Simulation summary

## Ti2MnRh2AuGa2 (P-4m2), on the lattice of Ti2MnRh2CuGa2
PBEsol results
bulk modulus: 255 GPa